First-principles data

ωB97M-V/C-PCM//B3LYP-D4 predicts that Si–O bond cleavage in Si(OSiH3)F2-OSiH3 (a cluster model of SiO2) by aqueous F⁻ in the presence of NH4⁺ (3 further explicit waters, etchant at 1 mol/L, its parts already together, associative path) (remark: this method missed its lab check) has a ΔG_IM4 relative to the sum of the isolated reactants (adduct, T = 25 °C) of 28.9 kJ/mol and a relative free energy of the product complex (PC) at 25 °C, with the sum of the isolated reactants set to zero of 3.2 kJ/mol.
ωB97M-V/C-PCM//B3LYP-D4 gives the aqueous cleavage of the Si-N bond of Si(NH2)3-NHSi(NH2)3 (a cluster model of silicon nitride) by acid hydrolysis with H3O⁺ (3 further explicit waters, etchant at 1 mol/L, associative path) (remark: this method missed its lab check) a ΔG_IM4 relative to the sum of the isolated reactants (adduct, T = 25 °C) of -25.7 kJ/mol, a ΔG of the fifth intermediate (adduct) vs. separated reactants at 25 °C of -67.2 kJ/mol, a TS6 Gibbs energy vs. free reactants (Si-N bond rupture, 25 °C) of -44.5 kJ/mol and a relative free energy of the product complex (PC) at 25 °C, with the sum of the isolated reactants set to zero of -129.2 kJ/mol.
LC-ωPBE-D3(BJ)/SMD//B3LYP-D4 predicts that the cleavage of the Si-N bond in SiH(NH2)2-NHSiH3 (a model cluster for hydrogen-rich silicon nitride or polysilazane) by aqueous HF (3 further explicit waters, etchant at 1 mol/L, associative path) (remark: this method missed its lab check) has a ΔG_IM4 relative to the sum of the isolated reactants (adduct, T = 25 °C) of -32.2 kJ/mol, a Gibbs energy of the fifth transition state relative to the separated reactants (Si-N breaks and H transfer, 25 °C) of -14.2 kJ/mol and a relative free energy of the product complex (PC) at 25 °C, with the sum of the isolated reactants set to zero of -93.3 kJ/mol.
ωB97M-V/C-PCM//B3LYP-D4 gives aqueous-phase rupture of the Si–O linkage by H3PO4 in tin silicate modeled as the cluster Si(OH)3-OSn(OH)3 (3 further explicit waters, etchant at 1 mol/L, associative path) (remark: this method missed its lab check; includes the metal's uptake of water; the metal may hold too few waters; forms with a further bridge, which can be much lower, were left out) a ΔG_IM4 relative to the sum of the isolated reactants (adduct, T = 25 °C) of 9.8 kJ/mol and a relative free energy of the product complex (PC) at 25 °C, with the sum of the isolated reactants set to zero of -37.3 kJ/mol.
PBE0-D3(BJ)/SMD//B3LYP-D4 gives the attack of NH3(aq) that breaks the Si–N bond of Si(NH2)2F-NHSiH3 (a cluster representing silicon nitride) (3 further explicit waters, etchant at 1 mol/L, associative path) (remark: this method missed its lab check) a ΔG_IM4 relative to the sum of the isolated reactants (adduct, T = 25 °C) of 65.1 kJ/mol, a free energy of the fifth transition state (hydrogen transfer) with respect to the isolated reactants at 25 °C of 64.0 kJ/mol, a ΔG of the fifth intermediate (adduct) vs. separated reactants at 25 °C of 64.6 kJ/mol, a TS6 Gibbs energy vs. free reactants (Si-N bond rupture, 25 °C) of 74.0 kJ/mol and a relative free energy of the product complex (PC) at 25 °C, with the sum of the isolated reactants set to zero of 5.1 kJ/mol.
r²SCAN-D4/SMD//B3LYP-D4 gives the aqueous cleavage of the Si-N bond of Si(NH2)3-NHSi(OH)3 (a cluster model of silicon nitride) by OH⁻ (3 further explicit waters, etchant at 1 mol/L, associative path) (remark: this method missed its lab check) a ΔG_IM4 relative to the sum of the isolated reactants (adduct, T = 25 °C) of -9.5 kJ/mol, a Gibbs free energy at 25 °C of the fifth transition structure (breaking Si–N bond) referenced to the infinitely separated reactants of -2.7 kJ/mol and a relative free energy of the product complex (PC) at 25 °C, with the sum of the isolated reactants set to zero of -71.8 kJ/mol.
ωB97M-V/SMD//B3LYP-D4 gives the Si-N acid hydrolysis step in wet etching of H-rich nitride or polysilazane by aqueous H3O⁺ (cluster model SiH(NH2)2-NHSiH3) (3 further explicit waters, etchant at 1 mol/L, associative path) (remark: this method missed its lab check) a ΔG_IM4 relative to the sum of the isolated reactants (adduct, T = 25 °C) of -36.8 kJ/mol, a free energy of TS5 (3 H transfers) relative to isolated reactants at 25 °C of -10.8 kJ/mol, a ΔG of the fifth intermediate (adduct) vs. separated reactants at 25 °C of -84.2 kJ/mol, a TS6 Gibbs energy vs. free reactants (Si-N bond rupture, 25 °C) of -68.8 kJ/mol and a relative free energy of the product complex (PC) at 25 °C, with the sum of the isolated reactants set to zero of -106.8 kJ/mol.
LC-ωPBE-D3(BJ)/SMD//B3LYP-D4 predicts that aqueous-phase Si–N bond scission via acidic hydrolysis with H3O⁺ at the Si(NH2)2-NH site of a Si(NH2)2NH(SiH2NH) ring cluster representing silicon nitride (3 further explicit waters, etchant at 1 mol/L, associative path) (remark: this method missed its lab check) has a ΔG_IM4 relative to the sum of the isolated reactants (adduct, T = 25 °C) of -101.3 kJ/mol, a Gibbs free energy at 25 °C of the fifth transition structure (breaking Si–N bond) referenced to the infinitely separated reactants of -94.1 kJ/mol and a relative free energy of the product complex (PC) at 25 °C, with the sum of the isolated reactants set to zero of -170.0 kJ/mol.